Task: estimate the DFT (PBEsol) result for hexagonal Ta$_{5}$P$_{6}$ in P6$_{3}$/mcm, hexagonal.
Answer: volume 16.3 Å³ per atom

Q: What does PET-OMAD-S (machine-learned potential) give for hexagonal Au$_{2}$AgSn in P$\bar{6}$m2, hexagonal ((0001) plane strained biaxially by +1%)?
A: The volume is 21.4 Å³ per atom.